Calculated properties

formula, space group, method, remark, result
orthorhombic La3GaSi3, Imm2, r²SCAN, -, stiffness coefficient c44 45.7 GPa; stiffness coefficient c55 43.8 GPa; stiffness coefficient c66 72.4 GPa
orthorhombic MnCoSb2, Pmma, r²SCAN, -, Mn spin moment magnitude (with SOC) 3.65 Bohr magnetons; Co spin moment magnitude (with SOC) 1.03 Bohr magnetons
monoclinic Ag2In2GeO6, C2/m, r²SCAN, -, nearest-neighbour bond length d(Ge–O) 1.87 Å; nearest-neighbour bond length d(Ag–O) 2.10 Å; nearest-neighbour bond length d(In–O) 2.15 Å
tetragonal PrCdAsO, P4/nmm, r²SCAN, -, ab-plane effective electron mass 0.47 mₑ; c-axis electron effective mass 0.46 mₑ
KTlPbS2, C2/m, r2SCAN+rVV10, -, conduction-band density-of-states effective mass 3.8 mₑ; effective density of states in the conduction band at room temperature 1.9e+20 per cm³; energy separation to the next conduction band 0.34 eV; hole effective mass m_p* 0.41 mₑ; valence-band density-of-states effective mass 1.6 mₑ; effective density of states for holes at room temperature 5.1e+19 per cm³
cubic CdS, Pm-3n, r2SCAN+rVV10, -, 4d orbital population per Cd atom (occupied states) 10; Cd 4d-band center vs. VBM (occupied states) -7.60 eV; 3p orbital population per S atom (occupied states) 5.2; S 3p-band center vs. VBM (occupied states) -1.95 eV
monoclinic Hf4Zr2In3C3, C2/c, r²SCAN, -, orbital-resolved DOS at E_F for Hf 5d (eV⁻¹ per Hf atom) 0.37; orbital-resolved DOS at E_F for Zr 4d (eV⁻¹ per Zr atom) 0.39; orbital-resolved DOS at E_F for In 5s (eV⁻¹ per In atom) 0.029; orbital-resolved DOS at E_F for In 5p (eV⁻¹ per In atom) 0.11; orbital-resolved DOS at E_F for C 2p (eV⁻¹ per C atom) 0.028
trigonal IrPt2Sb6, P-31m, r²SCAN, -, CIELAB lightness L* 81; CIELAB a* 0.00; yellowness (b*) -3; chroma C* 3
Li2AuVO2, P-3m1, r²SCAN, -, mean atoms-in-molecules (AIM) basin volume for Li 3.1 Å³; mean atoms-in-molecules (AIM) basin volume for Au 26.9 Å³; mean atoms-in-molecules (AIM) basin volume for V 7.8 Å³; mean atoms-in-molecules (AIM) basin volume for O 12.6 Å³
tetragonal Ag9ZnGa2, P4/mmm, r²SCAN, -, average interband contribution to Im(ε) in the 800–2500 nm range 32
orthorhombic Y3CBi, Cmcm, r²SCAN, -, V_zz(C) -0.51 ×10²¹ V/m²; C-site field-gradient asymmetry parameter 0.27; V_zz(Bi) -8.16 ×10²¹ V/m²; Bi-site field-gradient asymmetry parameter 1; magnitude of C_Q(Bi) 83.3 MHz; max. NQR freq. (Bi) 12.7 MHz
trigonal Ba3P6O6N8, P-3, r²SCAN, -, V_zz(P) 4.36 ×10²¹ V/m²; P-site field-gradient asymmetry parameter 0.23; V_zz(O) 8.49 ×10²¹ V/m²; O-site field-gradient asymmetry parameter 0.09; magnitude of C_Q(O) 5.25 MHz; max. NQR freq. (O) 1.57 MHz
monoclinic Tl2BiScTe4, P2/m, r2SCAN+rVV10, -, magnitude of C_Q(Sc) 1.78 MHz; max. NQR freq. (Sc) 0.372 MHz
ScTiCoRh, P4mm, r²SCAN, -, Drude plasma energy ħΩ_p 3.24 eV; square root of the mean-square Fermi velocity 3.72 ×10⁵ m/s; bulk resistivity × electron mean free path 18.5 ×10⁻¹⁶ Ω m²; lowest free-carrier plasma energy 3.11 eV; largest principal value of ω_p 3.51 eV; best-axis ρλ 17.4 ×10⁻¹⁶ Ω m²
tetragonal La2Ir4AuGe3, P-4m2, r²SCAN, "metallic, and in good metals electrons carry most of the heat", B/G 3.81; longitudinal sound velocity 4.13 km s⁻¹; transverse elastic wave velocity v_t 1.82 km s⁻¹; Debye-averaged speed of sound 2.05 km s⁻¹; Debye temperature (Θ_D) 229 K; theoretical minimum κ_L 0.60 W/m·K
tetragonal RhAuBi4, P4/mmm, r2SCAN+rVV10, -, average partial charge on rhodium by Bader partitioning -0.61 e; average partial charge on gold by Bader partitioning -0.68 e; average partial charge on bismuth by Bader partitioning 0.32 e